DFT results

According to r2SCAN+rVV10, MoO2Cl2 adsorbed on a full inhibitor layer of tris(dimethylamino)(methyl)silane (bound by SiMe(NMe2)3 + H* → SiC5H15N2* + C2H7N; 1.4 per nm²), less one molecule per cell, on amorphous SiO2 surface with an OH density of 4.1 nm⁻² (1.45 nm² cell) (remark: one patch of a glass that a learned potential made; the slab has a lower form) has a minimum Cl(molecule)–H(surface) distance of 2.33 Å, a minimum Mo(molecule)–O(surface) distance of 2.41 Å, a height of the precursor's Mo relative to the undisturbed layer's topmost non-H atom of -1.5 Å and a net molecular charge in the adsorbed state (Bader partitioning) of -0.05 e.